H-covered Si(100)-p(2×1) with all dimers doubly occupied (one H per dimer Si), S atom (in COS; bonded to C, and to Si of the surface) of reacted COS (inserted into a surface Si-Si bond), surface coverage 0.85 nm⁻²; r2SCAN ΔSCF on r2SCAN+rVV10 geometries (remark: not checked against measurements; other products may be lower); core-level S 2p3/2 binding-energy shift (relative to S bonded to C in gaseous COS) -3.91 eV; initial-state part of the S 2p3/2 shift (relative to S bonded to C in gaseous COS) -0.81 eV; final-state (screening) part of the S 2p3/2 shift (relative to S bonded to C in gaseous COS) -3.10 eV
protonolysis reaction Al(CH$_3$)$_2$Cl(g) + HI(g) → Al(CH$_3$)$_2$I(g) + HCl(g); ωB97M-V//ωB97X-D3(BJ); reaction enthalpy at 298 K 14.6 kJ/mol; Gibbs energy of reaction at 100 °C and 1 bar 15.1 kJ/mol; Gibbs energy of reaction at 200 °C and 1 bar 15.3 kJ/mol; Gibbs energy of reaction at 300 °C and 1 bar 15.5 kJ/mol; Gibbs energy of reaction at 400 °C and 1 bar 15.7 kJ/mol
reaction Ni(tmeda)Cl2* → Ni(CH3N(CH2)CH2CH2N(CH3)CH3)Cl2* + H* on Ni/Si-terminated NiSi(111), tmeda: tetramethylethylenediamine; harmonic transition-state theory on optB88-vdW//rev-vdW-DF2 (remark: the same calculation in rev-vdW-DF2 missed its lab check on barriers; it probably has a faster way to split); log10 of the forward rate constant in s⁻¹ (200 °C) -4.9; log10 of the forward rate constant in s⁻¹ (300 °C) -2.0; log10 of the forward rate constant in s⁻¹ (400 °C) 0.1; log10 of the backward rate constant in s⁻¹ (300 °C, per site at unit coverages) -16.0; log10 of the reaction probability per collision from the gas (300 °C) 0.0
a-HfO$_2$ (6.7 OH/nm²), reaction AlMe3 → AlMe2* + Me* (AlMe3 = trimethylaluminium), 1.19 nm² of surface per supercell; ωB97M-V//r2SCAN+rVV10 (remark: r2SCAN+rVV10 missed its lab check on barriers; one patch of a glass that a learned potential made); activation barrier (from the adsorbed state) 0.64 eV; transition-state energy (relative to the separated reactants) -1.11 eV
N-doped 3C-SiC (F-43m, 4.5×10²⁰ cm⁻³, 0.926% of C sites substituted), periodic dopants in charge state q = 0, undoped lattice parameters from r2SCAN, w/o SOC; r2SCAN (remark: not checked against measurements); band velocity relative to the undoped band's (corrected for the array's band folding, at the Fermi surface) 1; spectral weight kept by the unfolded band (at the Fermi surface) 95 %; share of the band on N (at the Fermi surface) 0.9 %; share of the band on the replaced atom before doping (at the Fermi surface) 0.3 %
amorphous indium-gallium oxide (3:1 In:Ga), O atom (bonded to 2 In and 1 Ga; 2.76 Å from the defect) at an O vacancy holding one H (charge +1; as H on metal; the missing O was bonded to 1 In and 2 Ga; nearest metals Ga at 1.7 Å, In at 2.2 Å, Ga at 2.4 Å, Ga at 2.7 Å and Ga at 3.5 Å); LAK on r2SCAN geometries (remark: such values missed their lab check; a learned potential made the glass); quadrupole coupling C_Q of ¹⁷O 4.40 MHz
initially bare amorphous InGaZnO4, after replacing 6.0 O per nm² by 2 Cl each, removal of one surface atom as GaCl3(g), 1.16 nm² cell; HSE06//r2SCAN+rVV10 (remark: not checked against measurements; a rebuilt layer, which a real surface needn't reach; an upper bound; one patch of a glass that a learned potential made); removal energy (at the easiest site found, with any ligands taken from the surface) 0.07 eV
methylated amorphous SiO2 (a model of SiOCH), with 2.8 Si-CH3 and 1.4 OH per nm², reaction [C4H9O3P]H* + Ru(EtCp)(dmpd) → [C4H9O3P]Ru(EtCp)* + Hdmpd (Ru(EtCp)(dmpd) = (2,4-dimethylpentadienyl)(ethylcyclopentadienyl)ruthenium) at a full inhibitor layer of butylphosphonic acid (bound by BuPO3H2 + OH* → PC4H10O3* + H2O; 0.7 per nm²), 1.45 nm² cell; ωB97M-V//r2SCAN+rVV10 (remark: not checked against measurements; one patch of a glass that a learned potential made; the slab may have a lower form; the top may be a constrained point on the way into the layer); transition-state energy (relative to the separated reactants) 0.82 eV